Calculated properties

formula & case & method & remark & size of the quadrupole coupling C_Q of ⁷¹Ga (mean over the 3 sites where it's bonded to 5 O and 1 H) [MHz] \\
\hline
amorphous Ga2O3 & nearest metal to an H on metal at interstitial H (charge -1) & LAK on r²SCAN geometries & such values missed their lab check; a learned potential made the glass; some sites aren't minima in HSE06; some sites include a lasting rearrangement of the glass; most sites probably have a lower form & 22.7 \\